Simulation summary

An Al atom (in a molecule with no bond to the surface; bonded to 3 C) of intact adsorbed AlEt3 on (0001) surface of ruthenium with every fcc hollow occupied by one hydrogen atom (coverage 0.99 per nm²) was studied in r2SCAN ΔSCF on r2SCAN+rVV10 geometries (remark: not checked against measurements), where its initial-state part of the Al 2p3/2 shift (relative to Al bonded to 3 C in gaseous AlEt3, after adding the adsorbate-free surface's work function) equals 0.02 eV.